{"compound": "Fe₃Ni₄Ga", "space_group": "I4/mmm", "method": "r²SCAN", "V/N [Å³ per atom]": 11}
{"compound": "Zn₂GeSe₄", "space_group": "I4̄", "method": "HSE", "calculated smallest direct gap [eV]": 2.05}
{"compound": "ordered Hf₀.₅Zr₀.₅N", "space_group": "R3̄m", "method": "r²SCAN", "crystal elongation from the Wulff construction": 1, "equilibrium crystal shape (ECS) flatness": 1, "area fraction of the dominant facet family in the Wulff shape [%]": 99, "Wulff-averaged surface energy [J m⁻²]": 1.62, "nanoparticle formation energy (size 5 nm) [eV atom⁻¹]": -1.742}
{"compound": "(SF₆)(SeF₆)₁₁", "space_group": "P3̄", "method": "optB86b-vdW", "E_f [eV atom⁻¹]": -1.7}